Simulation summary

monoclinic Hf-Au-Al compound Hf2AuAl2 in C2/m, #12; r2SCAN meta-GGA; small-sphere absorption in water over the 400–700 nm range: 18 μm²/μm³; small-sphere absorption in water over the 700–1350 nm range: 5.5 μm²/μm³
tetragonal Fe-Pd-Cu compound FePd3Cu2 in P4/mmm, #123; r2SCAN meta-GGA; small-sphere absorption in water over the 400–700 nm range: 16 μm²/μm³; small-sphere absorption in water over the 700–1350 nm range: 3.4 μm²/μm³
orthorhombic Y-Co-Ga compound YCoGa4 in Cmcm, #63; r2SCAN meta-GGA; small-sphere absorption in water over the 400–700 nm range: 12 μm²/μm³; small-sphere absorption in water over the 700–1350 nm range: 4.4 μm²/μm³
tetragonal Ir-Pt-In compound IrPtIn2 in P4/mmm, #123; r2SCAN meta-GGA; small-sphere absorption in water over the 400–700 nm range: 17 μm²/μm³; small-sphere absorption in water over the 700–1350 nm range: 6.8 μm²/μm³
orthorhombic molybdenum ruthenium phosphide MoRu3P2 in Pmc21, #26; r2SCAN meta-GGA; small-sphere absorption in water over the 400–700 nm range: 10 μm²/μm³; small-sphere absorption in water over the 700–1350 nm range: 2.6 μm²/μm³
orthorhombic Y-Ni-Ir compound Y2NiIr in Amm2, #38; r2SCAN meta-GGA; small-sphere absorption in water over the 400–700 nm range: 15 μm²/μm³; small-sphere absorption in water over the 700–1350 nm range: 4.0 μm²/μm³
hexagonal hafnium indium gallium phosphide Hf4InGaP2 in P-6m2, #187; r2SCAN meta-GGA; small-sphere absorption in water over the 400–700 nm range: 13 μm²/μm³; small-sphere absorption in water over the 700–1350 nm range: 5.4 μm²/μm³
tetragonal scandium hafnium gold nitride ScHf2AuN in P4/mmm, #123; r2SCAN meta-GGA; small-sphere absorption in water over the 400–700 nm range: 12 μm²/μm³; small-sphere absorption in water over the 700–1350 nm range: 4.6 μm²/μm³
orthorhombic niobium gallium silicide NbGaSi in Cmcm, #63; r2SCAN meta-GGA; small-sphere absorption in water over the 400–700 nm range: 7.6 μm²/μm³; small-sphere absorption in water over the 700–1350 nm range: 3.4 μm²/μm³
tetragonal Sr-Cu-In compound SrCu4In2 in I4/mcm, #140; r2SCAN meta-GGA; small-sphere absorption in water over the 400–700 nm range: 21 μm²/μm³; small-sphere absorption in water over the 700–1350 nm range: 6.1 μm²/μm³
tetragonal Ca-Ir-In compound CaIrIn6 in P4/mmm, #123; r2SCAN meta-GGA; small-sphere absorption in water over the 400–700 nm range: 13 μm²/μm³; small-sphere absorption in water over the 700–1350 nm range: 6.4 μm²/μm³
hexagonal Sc-Ni-Zn compound ScNi2Zn3 in P6/mmm, #191; r2SCAN meta-GGA; small-sphere absorption in water over the 400–700 nm range: 16 μm²/μm³; small-sphere absorption in water over the 700–1350 nm range: 6.4 μm²/μm³
tetragonal Mg-Au-Sn compound MgAu6Sn in P4/mmm, #123; r2SCAN meta-GGA; small-sphere absorption in water over the 400–700 nm range: 21 μm²/μm³; small-sphere absorption in water over the 700–1350 nm range: 3.0 μm²/μm³
tetragonal Pr-Pd-Pb compound Pr2Pd2Pb in P4/mbm, #127; r2SCAN meta-GGA; small-sphere absorption in water over the 400–700 nm range: 14 μm²/μm³; small-sphere absorption in water over the 700–1350 nm range: 6.6 μm²/μm³
orthorhombic Ca-Cu-In compound Ca4Cu3In in Pmm2, #25; r2SCAN meta-GGA; small-sphere absorption in water over the 400–700 nm range: 40 μm²/μm³; small-sphere absorption in water over the 700–1350 nm range: 5.2 μm²/μm³
tetragonal TiMnCo2Pt2Al2 in P-4m2, #115; r2SCAN meta-GGA; small-sphere absorption in water over the 400–700 nm range: 9.2 μm²/μm³; small-sphere absorption in water over the 700–1350 nm range: 3.8 μm²/μm³
La6SiSe3S2 in C2/m; r²SCAN+rVV10; small-sphere absorption in water over the 400–700 nm range: 21 μm²/μm³; small-sphere absorption in water over the 700–1350 nm range: 20 μm²/μm³
CaPdTe in P63/mmc; r2SCAN meta-GGA; small-sphere absorption in water over the 400–700 nm range: 10 μm²/μm³; small-sphere absorption in water over the 700–1350 nm range: 1.4 μm²/μm³
trigonal lanthanum nickel ruthenium phosphide La3Ni2Ru2P4 in P-3m1, #164; r2SCAN meta-GGA; small-sphere absorption in water over the 400–700 nm range: 17 μm²/μm³; small-sphere absorption in water over the 700–1350 nm range: 8.1 μm²/μm³
tetragonal La3Ag4P4O2 in I4/mmm, #139; r2SCAN meta-GGA; small-sphere absorption in water over the 400–700 nm range: 9.1 μm²/μm³; small-sphere absorption in water over the 700–1350 nm range: 7.5 μm²/μm³
monoclinic palladium gold antimonide Pd4Au3Sb2 in C2/m, #12; r2SCAN meta-GGA; small-sphere absorption in water over the 400–700 nm range: 21 μm²/μm³; small-sphere absorption in water over the 700–1350 nm range: 5.5 μm²/μm³
orthorhombic Y-Mg-Au-Zn compound Y3Mg2Au3Zn in Amm2, #38; r2SCAN meta-GGA; small-sphere absorption in water over the 400–700 nm range: 23 μm²/μm³; small-sphere absorption in water over the 700–1350 nm range: 6.2 μm²/μm³
Gd7Pd3 in P63mc; r2SCAN meta-GGA; small-sphere absorption in water over the 400–700 nm range: 22 μm²/μm³; small-sphere absorption in water over the 700–1350 nm range: 5.6 μm²/μm³
hexagonal Zr4AsN2S in P-6m2, #187; r2SCAN meta-GGA; small-sphere absorption in water over the 400–700 nm range: 17 μm²/μm³; small-sphere absorption in water over the 700–1350 nm range: 4.8 μm²/μm³